Simulation summary

the reaction CHCHC(C)O* + O* → CCHC(C)O* + OH* on Ru(10-15) by rev-vdW-DF2 → carbon-hydrogen distance in the activated complex (bond being broken) 1.43 Å, H-O bond length in the transition state (forming bond) 1.30 Å, ν‡ (magnitude of the imaginary frequency, fixed slab) 1583 cm⁻¹, net Bader charge of the adsorbate at the transition state -1.99 e, zero-point vibrational energy correction to the forward reaction barrier -0.10 eV
the reaction cyclo[C(CH3)CH2CH2CH2CH2]* → cyclo[C(CH3)CH2CH2CH2CH]* + H* on Rh(211) by rev-vdW-DF2 → carbon-hydrogen distance in the activated complex (bond being broken) 1.44 Å, ν‡ (magnitude of the imaginary frequency, fixed slab) 491 cm⁻¹, net Bader charge of the adsorbate at the transition state 0.01 e, zero-point vibrational energy correction to the forward reaction barrier -0.07 eV
O*-assisted conversion of Mo(acac)2* to Mo(CH3C(O)CHC(CH2)O)(acac)* + OH* on Mo(321), acac: acetylacetonate by rev-vdW-DF2 → carbon-hydrogen distance in the activated complex (bond being broken) 1.40 Å, H-O bond length in the transition state (forming bond) 1.21 Å, ν‡ (magnitude of the imaginary frequency, fixed slab) 1294 cm⁻¹, net Bader charge of the adsorbate at the transition state -3.13 e, zero-point vibrational energy correction to the forward reaction barrier -0.13 eV